First-principles data

Calculations on Nb2Ir2In (#127) with r²SCAN yield a nearest-neighbour bond length d(Nb–Ir) of 2.70 angstrom and a shortest In–In bond length of 2.94 angstrom.
With r²SCAN, we obtain for ScGa2Ge (P4/mmm) a shortest Ga–Ga bond length of 2.83 angstrom and a nearest-neighbour bond length d(Sc–Ge) of 2.83 angstrom.
With r2SCAN+rVV10, we obtain for Tl3Y3PaS8 (#166) a nearest-neighbour bond length d(Pa–S) of 2.74 angstrom, a nearest-neighbour bond length d(Y–S) of 2.74 angstrom and a nearest-neighbour bond length d(Tl–S) of 3.22 angstrom.
With r²SCAN, we obtain for ZrCoSi (#129) a nearest-neighbour bond length d(Co–Si) of 2.32 angstrom and a nearest-neighbour bond length d(Zr–Si) of 2.75 angstrom.
With r²SCAN, we obtain for Hf2ON2 (#1) a nearest-neighbour bond length d(Hf–N) of 2.06 angstrom and a nearest-neighbour bond length d(Hf–O) of 2.11 angstrom.
Calculations on Ca2Rh5InGa2 (#127) with r²SCAN yield a nearest-neighbour bond length d(Rh–Ga) of 2.45 angstrom, a nearest-neighbour bond length d(Rh–In) of 2.75 angstrom and a nearest-neighbour bond length d(Ca–Ga) of 2.87 angstrom.
Calculations on YZnInSe3 (#62) with r2SCAN+rVV10 yield a nearest-neighbour bond length d(Zn–Se) of 2.43 angstrom, a nearest-neighbour bond length d(Y–Se) of 2.85 angstrom and a nearest-neighbour bond length d(In–Se) of 3.30 angstrom.
With r2SCAN+rVV10, we obtain for Fr2TlAgI6 (#225) a nearest-neighbour bond length d(Ag–I) of 2.92 angstrom, a nearest-neighbour bond length d(Tl–I) of 3.03 angstrom and a nearest-neighbour bond length d(Fr–I) of 4.21 angstrom.